Calculated properties

RuSi (Pm-3m), B trapped at a vacancy of Si by PBEsol on rescaled r2SCAN geometries (remark: not checked against measurements) -> base-10 logarithm of the number of vacancies per host atom needed to bind half of the boron atoms at 100 °C -24.0, base-10 logarithm of the number of vacancies per host atom needed to bind half of the boron atoms at 400 °C -13.8, base-10 logarithm of the number of vacancies per host atom needed to bind half of the boron atoms at 800 °C -9.0
Ni3Al (Pm-3m), B trapped at a vacancy of Al by PBEsol on rescaled r2SCAN geometries (remark: not checked against measurements; run without spin, though r2SCAN would give the crystal moments) -> base-10 logarithm of the number of vacancies per host atom needed to bind half of the boron atoms at 100 °C -11.2, base-10 logarithm of the number of vacancies per host atom needed to bind half of the boron atoms at 400 °C -7.3, base-10 logarithm of the number of vacancies per host atom needed to bind half of the boron atoms at 800 °C -5.5
TiSi2 (Fddd), B trapped at a vacancy of Si by r2SCAN+rVV10 on rescaled r2SCAN geometries (remark: not checked against measurements) -> base-10 logarithm of the number of vacancies per host atom needed to bind half of the boron atoms at 100 °C -18.9, base-10 logarithm of the number of vacancies per host atom needed to bind half of the boron atoms at 400 °C -10.8, base-10 logarithm of the number of vacancies per host atom needed to bind half of the boron atoms at 800 °C -7.0
Co (P63/mmc), B–vacancy complex, FM by PBEsol on rescaled RPBE geometries (remark: not checked against measurements) -> base-10 logarithm of the number of vacancies per host atom needed to bind half of the boron atoms at 100 °C -30.2, base-10 logarithm of the number of vacancies per host atom needed to bind half of the boron atoms at 400 °C -17.6, base-10 logarithm of the number of vacancies per host atom needed to bind half of the boron atoms at 800 °C -11.8
CuAl2 (I4/mcm), B trapped at a vacancy of Cu by r2SCAN+rVV10 on rescaled r2SCAN geometries (remark: not checked against measurements) -> base-10 logarithm of the number of vacancies per host atom needed to bind half of the boron atoms at 100 °C -10.5, base-10 logarithm of the number of vacancies per host atom needed to bind half of the boron atoms at 400 °C -6.1, base-10 logarithm of the number of vacancies per host atom needed to bind half of the boron atoms at 800 °C -4.1
Mo (Im-3m), B–vacancy complex by r2SCAN+rVV10 on rescaled r2SCAN geometries (remark: not checked against measurements) -> base-10 logarithm of the number of vacancies per host atom needed to bind half of the boron atoms at 100 °C -40.5, base-10 logarithm of the number of vacancies per host atom needed to bind half of the boron atoms at 400 °C -23.2, base-10 logarithm of the number of vacancies per host atom needed to bind half of the boron atoms at 800 °C -15.2
Pt (Fm-3m), B–vacancy complex by PBEsol on rescaled r2SCAN geometries (remark: not checked against measurements; run without spin, though r2SCAN would give the crystal moments) -> base-10 logarithm of the number of vacancies per host atom needed to bind half of the boron atoms at 100 °C -4.2, base-10 logarithm of the number of vacancies per host atom needed to bind half of the boron atoms at 400 °C -2.8, base-10 logarithm of the number of vacancies per host atom needed to bind half of the boron atoms at 800 °C -2.1
NiSi (Pnma), V_Ni–B complex by r2SCAN+rVV10 on rescaled r2SCAN geometries (remark: not checked against measurements) -> base-10 logarithm of the number of vacancies per host atom needed to bind half of the boron atoms at 100 °C -16.1, base-10 logarithm of the number of vacancies per host atom needed to bind half of the boron atoms at 400 °C -9.0, base-10 logarithm of the number of vacancies per host atom needed to bind half of the boron atoms at 800 °C -5.7
Rh (Fm-3m), B–vacancy complex by RPBE on rescaled r2SCAN geometries (remark: not checked against measurements) -> base-10 logarithm of the number of vacancies per host atom needed to bind half of the boron atoms at 100 °C -7.0, base-10 logarithm of the number of vacancies per host atom needed to bind half of the boron atoms at 400 °C -4.4, base-10 logarithm of the number of vacancies per host atom needed to bind half of the boron atoms at 800 °C -3.3
NiAl (Pm-3m), V_Al–B complex by r2SCAN+rVV10 on rescaled r2SCAN geometries (remark: not checked against measurements; the lone vacancy reconstructs, with one Ni atom moved from its own site to a site of Al) -> base-10 logarithm of the number of vacancies per host atom needed to bind half of the boron atoms at 100 °C -41.2, base-10 logarithm of the number of vacancies per host atom needed to bind half of the boron atoms at 400 °C -22.9, base-10 logarithm of the number of vacancies per host atom needed to bind half of the boron atoms at 800 °C -14.5
TiAl3 (I4/mmm), V_Ti–B complex by RPBE on rescaled r2SCAN geometries (remark: not checked against measurements; a site further from the vacancy may bind it more) -> base-10 logarithm of the number of vacancies per host atom needed to bind half of the boron atoms at 100 °C -3.2, base-10 logarithm of the number of vacancies per host atom needed to bind half of the boron atoms at 400 °C -2.5, base-10 logarithm of the number of vacancies per host atom needed to bind half of the boron atoms at 800 °C -2.2
Ti2AlC (P63/mmc), V_Ti–B complex by r2SCAN+rVV10 on rescaled r2SCAN geometries (remark: not checked against measurements; the lone vacancy reconstructs, with one Al atom moved from its own site to a site of Ti) -> base-10 logarithm of the number of vacancies per host atom needed to bind half of the boron atoms at 100 °C -10.0, base-10 logarithm of the number of vacancies per host atom needed to bind half of the boron atoms at 400 °C -5.2, base-10 logarithm of the number of vacancies per host atom needed to bind half of the boron atoms at 800 °C -3.0